Q: What does DFT-r2SCAN give for Ag17Bi (space group C2/m, No. 12)?
A: The mass per unit volume is 10.33 g/cm3, the cohesive energy is 2.81 eV atom⁻¹ and the DOS at E_F is 0.26 per eV per atom.

Task: estimate the r2SCAN+rVV10 result for Zr8TiNbZn2Sb4 (space group P4_2/mcm, No. 132).
Answer: bulk modulus 126 GPa

Task: estimate the DFT-r2SCAN result for a (101)-oriented SrLaHfTaO7 surface (space group Imma, No. 74).
Answer: γ_surf 1.3 J m⁻²

Q: What does DFT-r2SCAN give for Nb2Si3As (space group Cmcm, No. 63)?
A: The calculated band gap is 0.0 eV.

Q: What does DFT-r2SCAN give for Sc2Al2S2F7 (space group I4/mmm, No. 139)?
A: The calculated band gap is 0.0 eV.

Task: estimate the r2SCAN+rVV10 result for SrScZn3 (space group R-3m, No. 166).
Answer: surface energy weighted by Wulff facet area fractions 0.74 J m⁻², fractional area of the dominant set of symmetry-equivalent faces on the Wulff polyhedron 58 %, flatness of the Wulff construction 2.79, equilibrium crystal shape (ECS) elongation 1, Wulff shape sphericity Ψ 0.77 and formation energy of a 5 nm nanoparticle -0.172 eV atom⁻¹

Q: What does DFT-r2SCAN give for Ru3SeS5 (space group P212121)?
A: The volume per atom is 15 A^3/atom.

Task: estimate the HSE06+D3 result for PtSeO3 (space group C2/m, No. 12).
Answer: calculated direct gap E_g^dir 2.55 eV and mass per unit volume 7.33 g/cm3

Q: What does DFT-HSE06 give for orthorhombic LaInO3 (space group Pnma)?
A: The calculated direct gap E_g^dir is 4.31 eV and the calculated fundamental gap including spin–orbit effects is 4.31 eV.

Task: estimate the DFT-r2SCAN result for Sc2TaPd9 (space group P4/mmm, No. 123).
Answer: bulk modulus 178 GPa

Q: What does DFT-r2SCAN give for a (11-20)-oriented C53O surface (space group R3m, No. 160)?
A: The γ_surf is 3.8 J m⁻².

Task: estimate the DFT-r2SCAN result for the (111) surface of Ga2SeS (space group C2/c).
Answer: γ_surf 0.2 J m⁻²

Q: What does DFT-r2SCAN give for CsScF4 (space group Pmmn, No. 59)?
A: The magnetic moment is 0.0 μB/atom.

Task: estimate the r2SCAN+rVV10 result for LiGaO2 (space group Pna21).
Answer: magnetic moment 0.0 μB/atom

Task: estimate the DFT-r2SCAN result for Ti3CuAu2 (space group P2_1/m, No. 11).
Answer: magnetic moment 0.0 μB/atom

Task: estimate the r2SCAN+rVV10 result for ordered NaTa0.5Nb0.5Te2 (space group P-6m2, No. 187).
Answer: mass per unit volume 6.90 g/cm3 and cohesive energy 4.07 eV atom⁻¹

Task: estimate the DFT-r2SCAN result for CaO (space group I4/m).
Answer: calculated band gap 3.3 eV
In the lab, CaO (Fm-3m) shows a band gap of 7.03 eV.

Q: What does r2SCAN+rVV10 give for LiAl6Sb6Br (space group Pmn2_1, No. 31)?
A: The volume per atom is 29 A^3/atom.

Task: estimate the DFT-PBEsol result for WIr (space group P2/m, No. 10).
Answer: heat of formation -0.2 eV atom⁻¹

Q: What does DFT-r2SCAN give for a (111)-oriented HoCu4Ag surface (space group F-43m, No. 216)?
A: The r²SCAN adsorption energy E_ads of molecularly adsorbed H2 is -0.15 eV.

Q: What does DFT-r2SCAN give for Zr2Si2SbTe (space group P4mm, No. 99)?
A: The volume per atom is 21 A^3/atom.

Task: estimate the r2SCAN+rVV10 result for ordered In0.5Ga0.25Al0.25N (space group R3m, No. 160).
Answer: magnetic moment 0.0 μB/atom

Task: estimate the DFT-r2SCAN result for LuHf2IrGeAs (space group Pmmn, No. 59).
Answer: modulus of rigidity 65 GPa and Young's modulus 168 GPa

Q: What does DFT-r2SCAN give for double perovskite barium magnesium tungstate?
A: The stabilization energy due to electron self-trapping is 0.34 eV and the separation between the self-trapped electron level and the bottom of the conduction band is 1.24 eV.

Q: What does r2SCAN+rVV10 give for BiSc2SbO8 (space group P2)?
A: The mass per unit volume is 6.31 g/cm3, the E_hull (compound itself excluded from the hull) is 24 meV per atom and the cohesive energy is 5.46 eV atom⁻¹.

Q: What does r2SCAN+rVV10 give for CsTi9N12 (space group C2/m, No. 12)?
A: The modulus of rigidity is 47 GPa and the Young's modulus is 122 GPa.

Q: What does band alignment in G0W0 (on r2SCAN's bands) give for the (001) surface of KMg2ScO4 (space group P2/m)?
A: The G0W0 ionization potential of the most stable surface is 2.66 eV and the electron affinity χ at the G_0W_0 level is -4.55 eV.

Q: What does DFT-r2SCAN give for Y7CdF23 (space group Pm)?
A: The magnetic moment is 0.0 μB/atom.

Task: estimate the r2SCAN+rVV10 result for CaMg4Bi2Te2 (space group P-3m1, No. 164).
Answer: magnetic moment 0.0 μB/atom

Q: What does r2SCAN+U give for NiVO3 (space group P-1)?
A: The mass per unit volume is 5.33 g/cm3 and the E_hull (compound itself excluded from the hull) is 12 meV per atom.

Task: estimate the DFT-r2SCAN result for a (100)-oriented V6TcRh surface (space group I4/mmm, No. 139).
Answer: workfunction 4.7 eV

Q: What does DFT-r2SCAN give for TlPd2O4 (space group I4_1/a, No. 88)?
A: The magnetic moment is 0.0 μB/atom.